formula  system  functional  remark  result
the gas-phase oxidative addition RhH(CO)3 + SiH4 → RhH2(SiH3)(CO)3  -  ωB97X-D3(BJ)  -  Si···H separation in the product after cleavage of this bond 2.44 angstrom; residual Si···H Mayer bond order in the product after cleavage of that bond 0.10; product Rh-Si bond length (bond formed by the reaction) 2.37 angstrom; Mayer bond order of the new Rh-Si bond in the product 0.82; product Rh-H bond length (bond formed by the reaction) 1.58 angstrom; Mayer bond order of the new Rh-H bond in the product 0.79
activated complex in the gas-phase protolytic reaction between SiHCl3 and CH3CH(CH3)OH that yields SiCl3OCH(CH3)2 and H2  on the singlet potential energy surface  ωB97X-D3(BJ)  -  breaking Si–H bond length 1.69 angstrom; Mayer bond index of the breaking Si···H bond 0.57; breaking H–O bond length 1.15 angstrom; Mayer bond index of the breaking H···O bond 0.46; length of the forming Si–O bond 1.76 angstrom; Mayer bond order of the forming Si-O bond 0.84
first transition state in the aqueous cleavage of the Si-H bond of Si(OH)-H on an edge of a ten-atom cage cut from silicon and capped with H, as on a (100) face (a cluster model of silicon) by HF  3 further explicit waters, etchant at 1 mol/L, associative path; at this point: Si-F forms and 2 H transfers  B3LYP-D4/C-PCM  -  Si(central)–H(leaving) bond length 1.492 angstrom; imaginary-mode frequency ν_i (magnitude) 368 cm-1; length of the forming Si–F bond 1.913 angstrom; forming bond–leaving group bond angle 85 °
first transition state in the aqueous cleavage of the Si-H bond of Si(OH)2F-H by water  3 further explicit waters, in pure water, associative path; at this point: Si-O forms and 2 H transfers  B3LYP-D4/C-PCM  -  Si(central)–H(leaving) bond length 1.483 angstrom; imaginary-mode frequency ν_i (magnitude) 669 cm-1; length of the forming Si–O bond 1.817 angstrom; forming bond–leaving group bond angle 91 °
second transition state in the aqueous cleavage of the Si-H bond of SiH(SiH3)2-H (a cluster model of silicon) by HF with acetic acid  3 further explicit waters, etchant at 1 mol/L, its parts already together, associative path; at this point: Si-H breaks and 2 H transfers  B3LYP-D4/C-PCM  -  Si(central)–H(leaving) bond length 1.752 angstrom; imaginary-mode frequency ν_i (magnitude) 821 cm-1
first-order saddle point on the gas-phase addition pathway from WO2Cl2 + SiH4 to WH(O)(SiH3O)Cl2  on the singlet potential energy surface  ωB97X-D3(BJ)  -  breaking Si–H bond length 1.71 angstrom; Mayer bond index of the breaking Si···H bond 0.44; length of the forming W–H bond 1.83 angstrom; Mayer bond order of the forming W-H bond 0.48; length of the forming Si–O bond 1.94 angstrom; Mayer bond order of the forming Si-O bond 0.55
intermediate in the aqueous cleavage of the Si-H bond of Si(GeH3)2(OH)-H (a cluster model of SiGe) by HF  3 further explicit waters, etchant at 1 mol/L, associative path; at this point: adduct  B3LYP-D4/C-PCM  -  Si(central)–H(leaving) bond length 1.490 angstrom; length of the new Si-F bond 1.828 angstrom; angle of the new bond relative to the bond to the leaving group 89 °
the gas-phase oxidative addition Ru(cymene) + SiH2Cl2 → RuH(SiHCl2)(cymene)  cymene: p-cymene  ωB97X-D3(BJ)  -  Si···H separation in the product after cleavage of this bond 2.25 angstrom; residual Si···H Mayer bond order in the product after cleavage of that bond 0.17; product Ru-Si bond length (bond formed by the reaction) 2.22 angstrom; Mayer bond order of the new Ru-Si bond in the product 0.99; product Ru-H bond length (bond formed by the reaction) 1.61 angstrom; Mayer bond order of the new Ru-H bond in the product 0.76
first transition state in the aqueous oxidation of the Si-H bond of Si(NH2)3-H (a cluster model of hydrogen-rich nitride or polysilazane) by H2O2  3 further explicit waters, etchant at 1 mol/L, multistep oxidation; at this point: Si-O forms  B3LYP-D4/C-PCM  the vibrations don't confirm a saddle  Si(central)–H(leaving) bond length 1.471 angstrom; imaginary-mode frequency ν_i (magnitude) 29 cm-1; length of the forming Si–O bond 2.902 angstrom; forming bond–leaving group bond angle 69 °
homogeneous gas reaction in which SiH2Cl2 and Al(CH3)3 swap ligands to yield SiHCl2CH3 and AlH(CH3)2  -  ωB97X-D3(BJ)  -  length of the reacting Si–H bond in the first reactant 1.47 angstrom; MBO of the reacting Si–H bond in reactant 1 0.94; Hirshfeld partial charge on the Si atom of the first reactant 0.35 e; length of the reacting Al–C bond in the second reactant 1.96 angstrom; MBO of the reacting Al–C bond in reactant 2 1.05; Hirshfeld charge of the aluminum atom in the second reactant 0.59 e
gaseous SiH3(SiMe3)  -  PBE0-D3(BJ)  -  d_Si-H (central atom-ligand bond) 1.491 angstrom; Si-Si distance (centre to ligand) 2.347 Å; IAO charge on the central Si 0.24 e
intermediate in the aqueous cleavage of the Si-H bond of Si(OH)3-H by water  3 further explicit waters, in pure water, associative path; at this point: adduct  B3LYP-D4/C-PCM  -  Si(central)–H(leaving) bond length 1.536 angstrom
gaseous SiH3(CH2SiMe3)  name: (trimethylsilylmethyl)silane  ωB97X-D3(BJ)  -  Si–H distance (center to ligand) 1.489 angstrom; Si–C distance (center to ligand) 1.862 angstrom; smallest C-Si-H angle (at the central atom) 111 degrees; largest C-Si-H angle (at the central atom) 112 degrees; H-Si-H angle (at the central atom) 108 degrees
transition state in the aqueous oxidation of the Si-H bond of Si(SiH3)3-H (a cluster model of silicon) by peracetic acid with HF  3 further explicit waters, etchant at 1 mol/L, its parts already together, one-step oxidation; at this point: Si-O forms, H-O forms, Si-H breaks, O-O breaks and 4 H transfers  B3LYP-D4/C-PCM  -  Si(central)–H(leaving) bond length 1.597 angstrom; imaginary-mode frequency ν_i (magnitude) 806 cm-1; length of the forming Si–O bond 2.846 angstrom; forming bond–leaving group bond angle 15 °
gaseous SiH2(NMe2)2⁺  doublet, cation of: bis(dimethylamino)silane  ωB97X-D3(BJ)  -  Si–H distance (center to ligand) 1.471 angstrom; Si–N distance (center to ligand) 1.744 angstrom; H–Si–H angle 118 °; bond angle ∠(H–Si–N) 110 °; N–Si–N angle 98 °
gaseous SiH2(NMe2)  name: (dimethylamido)dihydridosilicon  ωB97X-D3(BJ)  -  Si–H distance (center to ligand) 1.494 angstrom; silicon–nitrogen distance 1.722 angstrom; H–Si–H angle 111 °; bond angle ∠(H–Si–N) 107 °